| compound | space group | method | result |
|---|---|---|---|
| CaPdGa11 | C2/m | DFT (r2SCAN) | principal component of the electric field gradient at the calcium site 1.98 ×10²¹ V/m²; (Vxx − Vyy)/Vzz at the Ca site 0.14; Ca quadrupolar coupling magnitude 1.96 MHz; highest NQR transition frequency for Ca 0.418 MHz |
| CsK2InCl4 | P2/m | r2SCAN+rVV10 | effective mass of electrons 0.78 m_0 |
| La2Sc2BiSb | I4mm | r2SCAN+rVV10 | modulus of rigidity (G) 32.9 GPa; Young modulus 84.0 GPa; ν 0.27; mass density 6.60 g cm⁻³; bulk modulus under hydrostatic loading 62.2 GPa; universal anisotropy index A^U 0.48 |
| PaV(PO4)2 | P-3m1 | r2SCAN+U shifted to the HSE06 gap | calculated blueshift of the absorption onset from the bandgap 0.24 eV; energy at which direct absorption first reaches 10 per micrometre 2.43 eV; optical absorption coefficient for vertical transitions at a wavelength of 589 nm 0.00 per μm; ideal solar cell efficiency for a 0.5 μm thick absorber with direct absorption only 13.8 % |
| La(SH)2Br | P21/m | DFT (r2SCAN) | occupied S 3p band center relative to the valence band maximum -2.33 eV; n(Br 4p) per atom summed over filled states 5.4; occupied Br 4p band center relative to the valence band maximum -2.29 eV |
| Sc2PtAu6 | C2/m | DFT (r2SCAN) | 400–700 nm absorption cross section per volume of a sphere in water in the small-particle limit 15 μm²/μm³; 700–1350 nm absorption cross section per volume of a sphere in water in the small-particle limit 6.0 μm²/μm³ |
| Mg2Pd8Sn | C2/m | DFT (r2SCAN) | volume per atom 16 Å³ per atom |
| CrPS | P213 | DFT (r2SCAN) | effective mass of electrons 2.70 m_0 |
| La6CuSn2 | P-62m | DFT (r2SCAN) | avg. Bader charge (La) 0.91 e; avg. Bader charge (Cu) -1.63 e; avg. Bader charge (Sn) -1.92 e |
| BaCaMn2Cl8 | P-3 | r2SCAN+U+rVV10 | volume per atom 27 Å³ per atom |
| C13H16N2O4 | P-1 | r2SCAN+rVV10 | avg. Bader charge (C) 0.33 e; avg. Bader charge (H) 0.21 e; avg. Bader charge (O) -1.25 e; avg. Bader charge (N) -1.31 e |
| Cs3Hg2CdF9 | P-3m1 | DFT (r2SCAN) | ratio of bulk modulus to shear modulus 2.91; speed of longitudinal sound waves 3.76 km/s; transverse acoustic velocity 1.83 km/s; vm 2.05 km/s; characteristic Debye temperature Θ 230 K; lower limit of lattice thermal conductivity 0.58 W/mK |
| Zr5Al | Cmmm | DFT (r2SCAN) | volume per atom 22 Å³ per atom |
| SrCdBiI | R-3m | r2SCAN+rVV10 | minimum cadmium–bismuth bond distance d_min 2.96 Å; minimum strontium–iodine bond distance d_min 3.29 Å |
| TbYCr2O8 | F222 | r2SCAN+U | hole effective mass along a 3.1 m_0; m*h,b 10 m_0; hole effective mass along c 11 m_0 |
| C16H15N | P21 | r2SCAN+rVV10 shifted to the HSE06 gap | real part of the refractive index for E ∥ b at 589 nm 1.63; 589 nm refractive index along an indicatrix axis inclined at 3° to a 1.90; refractive index (589 nm, nearly ⊥ ab plane) 2.28 |